crystal & space group & case & method & remark & net p spin on the atom (in its PAW sphere) [electrons] \\
\hline
alpha-Al2O3 & R-3c & Os on Al's site, charge +3, spin 1, about C1 symmetry, nucleus: O with 1 Os at 1.94 Å and 3 Al at 1.94 to 2.15 Å, 1.94 Å from the atom with the most spin & DFT-HSE06 & - & 0.043 \\
alpha-quartz SiO2 & P3_221, no. 154 & Zr–Cu complex (Zr_Si–Cu_i), charge 0, spin 1/2, about C1 symmetry, nucleus: O with 1 Si at 1.59 Å and 1 Zr at 1.99 Å, 2.69 Å from the atom with the most spin & DFT-HSE06 & this charge is never the stable one & 0.056 \\
monoclinic ZrO2 & P2_1/c, no. 14 & Si–Ta complex (Si_Zr–Ta_Zr), charge 0, spin 1/2, about C1 symmetry, nucleus: O with 1 Si at 1.69 Å and 2 Zr at 2.13 to 2.18 Å, 1.69 Å from the atom with the most spin & DFT-HSE06 & this charge is never the stable one & 0.037 \\
monoclinic HfO2 & P21/c & Sn on Hf's site next to interstitial O, charge -1, spin 1/2, about C1 symmetry, nucleus: O with 2 O at 2.04 to 2.31 Å and 3 Hf at 2.10 to 2.34 Å, part of the defect and with the most spin & DFT-HSE06 & this charge is never the stable one & 0.516 \\